First-principles data

Q: What does r2SCAN+rVV10 give for HgCdPI (Pmma)?
A: The magnetic moment per atom is 0.00 μ_B/atom.

Task: estimate the r2SCAN+rVV10 result for Sr4Ta3O10 (I4/mmm).
Answer: density ρ 7.57 g/cc, E_compound − E_competing phases 72 meV atom⁻¹, E_coh 6.77 eV per atom and electronic density of states at the Fermi level N(EF) 0.22 per eV per atom

Task: estimate the r²SCAN result for Sc7NbV8O32 (C2).
Answer: density ρ 4.44 g/cc, E_compound − E_competing phases 43 meV atom⁻¹ and E_coh 6.45 eV per atom

Task: estimate the r2SCAN+rVV10 result for the (110) surface of SrY2Te4 (P2/m).
Answer: surface energy σ 0.57 J/m²

Q: What does the study of a defect (r2SCAN, against HSE06's band edges) give for interstitial Cl in ErVO4 (I41/a)?
A: The formation energy of the defect with the Fermi level at mid-gap, under growth conditions that favour it is 5.42 eV and the formation energy of the interstitial with the Fermi level at midgap, referenced to the pure element is 4.22 eV.

Q: What does r²SCAN give for Ni32B23S (Pm) (treated as non-magnetic)?
A: The heat of formation is -0.26 eV per atom.

Q: What does r²SCAN give for Ca4RuO6 (R-3c)?
A: The rigidity modulus is 60 GPa and the Young's modulus (Y) is 153 GPa.

Task: estimate the the study of a defect (r2SCAN+rVV10, against HSE06's band edges) result for interstitial S in Ga4Sb3As (I-42m).
Answer: formation energy of the defect with the Fermi level at mid-gap, under growth conditions that favour it 2.49 eV and formation energy of the interstitial with the Fermi level at midgap, referenced to the pure element 1.35 eV

Q: What does r2SCAN+U give for Sn3WO6 (1 1 0) (C2/c) (remark: perhaps lowered by a distortion)?
A: The surface energy σ is 0.24 J/m².

Q: What does r2SCAN+rVV10 give for Ba3Si2As4 (0 0 1) (C2/c)?
A: The electron affinity (semilocal DFT) is 2.93 eV and the IE (semilocal DFT) is 3.92 eV.

Q: What does G0W0@r2SCAN, before the exciton give for beta-SiC?
A: The calculated Eg (G0W0, no excitonic correction) is 2.57 eV.

Q: What does r²SCAN give for the (100) surface of Sr2ReN3 (Cmce)?
A: The surface energy σ is 0.42 J/m².

Task: estimate the DD-RSH-CAM result for Ba2Zn(PO4)2 (C2/m).
Answer: calculated Eg (DD-RSH-CAM) 8.09 eV

Task: estimate the r2SCAN+rVV10 result for Mg2In6Sn (P-1).
Answer: density ρ 6.38 g/cc, E_coh 2.60 eV per atom and electronic density of states at the Fermi level N(EF) 0.42 per eV per atom

Task: estimate the r²SCAN result for Ag3Au7 (C2/m).
Answer: rigidity modulus 25 GPa and Young's modulus (Y) 71 GPa

Q: What does r2SCAN+rVV10 give for BaGa2I6 (R3)?
A: The average volume per atom is 43.4 Å3/atom.

Q: What does r2SCANh give for Al32C16OSe8S7 (I-4)?
A: The heat of formation is -0.68 eV per atom.

Q: What does r2SCAN+rVV10 give for GeMo4S8 (F-43m)?
A: The density ρ is 5.13 g/cc, the E_compound − E_competing phases is 70 meV atom⁻¹ and the E_coh is 4.90 eV per atom.

Task: estimate the r²SCAN result for La2Re2Si2C (0 0 1) (C2/m).
Answer: surface energy σ 1.00 J/m²

Task: estimate the r²SCAN result for TmPt3Ga2 (P6_3/mmc).
Answer: average volume per atom 16.8 Å3/atom

Task: estimate the r²SCAN result for Mg3NiRh2 (1 3 1) (Cmmm) (treated as non-magnetic).
Answer: work function φ 4.20 eV

Task: estimate the HSE06 result for Sc2SiO5 (C2/c).
Answer: calculated Eg 6.51 eV

Task: estimate the r²SCAN result for Sc2Ti3Ge4 (Pnma).
Answer: maximum on-site magnetic moment 0.64 μ_B, saturation magnetization 0.16 T, absolute value of the spin polarization at EF 4 % and energy gain of the FM state over the most stable alternative spin configuration 10 meV per magnetic atom

Q: What does HSE06 give for CdC5N4H5Cl3 (P2_1/c)?
A: The calculated direct gap Eg^dir is 4.31 eV.